Computed values

## zinc-blende ZnSe (F-43m), Ti on Zn's site, with the pure elements as reservoirs
r²SCAN with HSE06 band edges results
remark: not checked against measurements
formation energy with the Fermi level at midgap: -0.12 eV
most stable charge state with the Fermi level at midgap: 1 e

## FeSi-type RuSi (P2₁3), Si-site F, each chemical potential set to the energy per atom of the pure element
rev-vdW-DF2 with HSE06 band edges results
remark: an unsure finite-size correction; not checked against measurements
formation energy with the Fermi level at midgap: 1.70 eV
most stable charge state with the Fermi level at midgap: 1 e

## ZnInGaO₄ (R3m), Ga-site Si, each chemical potential set to the energy per atom of the pure element
rev-vdW-DF2 with HSE06 band edges results
remark: not checked against measurements
formation energy with the Fermi level at midgap: -2.89 eV
most stable charge state with the Fermi level at midgap: 1 e

## InP, In-site Cd, each chemical potential set to the energy per atom of the pure element
HSE results
remark: not checked against measurements
formation energy with the Fermi level at midgap: 0.81 eV
most stable charge state with the Fermi level at midgap: -1 e
formation energy at the VBM for charge state -1: 1.52 eV

## 2H-MoSe2 (P63/mmc), Mg on Mo's site, with the pure elements as reservoirs
r²SCAN+rVV10 with HSE06 band edges results
remark: not checked against measurements
formation energy with the Fermi level at midgap: 2.44 eV
most stable charge state with the Fermi level at midgap: -1 e

## alpha-Al₂O₃ (R3̄c), Al-site Zr, each chemical potential set to the energy per atom of the pure element
HSE results
remark: a hybrid suits this metal reservoir poorly; not checked against measurements
formation energy with the Fermi level at midgap: 0.99 eV
most stable charge state with the Fermi level at midgap: 1 e
formation energy at the VBM for charge state +1: -3.07 eV
formation energy at the VBM for charge state 0: 3.05 eV
formation energy at the VBM for charge state -1: 10.38 eV
formation energy at the VBM for charge state -2: 18.39 eV

## ferroelectric LiTaO₃, Ta-site Na, each chemical potential set to the energy per atom of the pure element
r²SCAN with HSE06 band edges results
remark: not checked against measurements
formation energy with the Fermi level at midgap: 8.98 eV
most stable charge state with the Fermi level at midgap: -4 e

## o-HfO₂ (Pca2₁), Hf-site Sr, each chemical potential set to the energy per atom of the pure element
HSE results
remark: a hybrid suits this metal reservoir poorly; not checked against measurements
formation energy with the Fermi level at midgap: 4.19 eV
most stable charge state with the Fermi level at midgap: -2 e
formation energy at the VBM for charge state +2: 6.66 eV
formation energy at the VBM for charge state -1: 9.20 eV
formation energy at the VBM for charge state -2: 10.26 eV

## cubic BAs, H interstitial defect, each chemical potential set to the energy per atom of the pure element
HSE results
remark: not checked against measurements
formation energy with the Fermi level at midgap: 2.43 eV
most stable charge state with the Fermi level at midgap: 0.00 e
formation energy at the VBM for charge state +1: 1.73 eV
formation energy at the VBM for charge state 0: 2.43 eV
formation energy at the VBM for charge state -1: 3.40 eV

## cubic diamond (C), substitutional Zr impurity, each chemical potential set to the energy per atom of the pure element
HSE results
remark: not converged with the cell's size; a hybrid suits this metal reservoir poorly; not checked against measurements
formation energy with the Fermi level at midgap: 13.41 eV
most stable charge state with the Fermi level at midgap: 0.00 e
formation energy at the VBM for charge state +1: 12.94 eV
formation energy at the VBM for charge state 0: 13.41 eV
formation energy at the VBM for charge state -1: 18.20 eV

## 3C-SiC, C-site Co, each chemical potential set to the energy per atom of the pure element
HSE results
remark: a hybrid suits this metal reservoir poorly; not checked against measurements
formation energy with the Fermi level at midgap: 4.01 eV
most stable charge state with the Fermi level at midgap: 1 e
formation energy at the VBM for charge state +2: 2.15 eV
formation energy at the VBM for charge state +1: 2.90 eV

## ordered Hf₀.₅Zr₀.₅O₂ (Cmmm), Si interstitial defect, each chemical potential set to the energy per atom of the pure element
HSE results
remark: a lower state may be missing; not checked against measurements
formation energy with the Fermi level at midgap: -1.75 eV
most stable charge state with the Fermi level at midgap: 4 e
formation energy at the VBM for charge state +4: -12.39 eV
formation energy at the VBM for charge state +2: -3.98 eV